crystal; space group; system; method; result
1T-stannic selenide; P-3m1, No. 164; T = 600 K; r²SCAN+rVV10; "median speed of heat-carrying phonons along the lowest-κ direction 1.3 km s⁻¹; τ_median of heat carriers along the axis of smallest κ 37 ps"
CdHoCsTe3; Cmcm, No. 63; T = 300 K; r²SCAN+rVV10; "median vg (heat carriers, highest-κ direction) 1.1 km s⁻¹; median τph (heat carriers, highest-κ direction) 12 ps"
PaOI2; R3m, No. 160; T = 300 K; r²SCAN+rVV10; "median vg (heat carriers, highest-κ direction) 1.6 km s⁻¹; median τph (heat carriers, highest-κ direction) 13 ps"
BaRhP2O8; C2/m, No. 12; T = 600 K; DFT-r2SCAN; "median speed of heat-carrying phonons along the lowest-κ direction 1.6 km s⁻¹; τ_median of heat carriers along the axis of smallest κ 1.2 ps"
CdErCsTe3; Cmcm, No. 63; T = 300 K; r²SCAN+rVV10; "median speed of heat-carrying phonons along the lowest-κ direction 0.70 km s⁻¹; τ_median of heat carriers along the axis of smallest κ 15 ps"
ZnDyCsSe3; Cmcm, No. 63; T = 600 K; r²SCAN+rVV10; "median vg (heat carriers, highest-κ direction) 1.3 km s⁻¹; median τph (heat carriers, highest-κ direction) 4.3 ps"
Sc3YS6; P2_1/m, No. 11; T = 600 K; DFT-r2SCAN; "median speed of heat-carrying phonons along the lowest-κ direction 1.6 km s⁻¹; τ_median of heat carriers along the axis of smallest κ 2.5 ps"
ZrTeSeS; P2_1/m, No. 11; T = 300 K; r²SCAN+rVV10; "median vg (heat carriers, highest-κ direction) 1.9 km s⁻¹; median τph (heat carriers, highest-κ direction) 16 ps"
MnWO4; P2/c; at 600 K; r²SCAN+U; "median speed of heat-carrying phonons along the lowest-κ direction 1.8 km s⁻¹; τ_median of heat carriers along the axis of smallest κ 3.9 ps"
AgRuP2O8; C2/m, No. 12; T = 600 K; DFT-r2SCAN; "median speed of heat-carrying phonons along the lowest-κ direction 1.3 km s⁻¹; τ_median of heat carriers along the axis of smallest κ 1.1 ps"
CaAs2O6; P6_3/mcm, No. 193; T = 300 K; DFT-r2SCAN; "median vg (heat carriers, highest-κ direction) 3.3 km s⁻¹; median τph (heat carriers, highest-κ direction) 14 ps"
Cu3Sr2O4Cl2; I4/mmm, No. 139; T = 600 K; DFT-r2SCAN; "median vg (heat carriers, highest-κ direction) 2.3 km s⁻¹; median τph (heat carriers, highest-κ direction) 2.4 ps"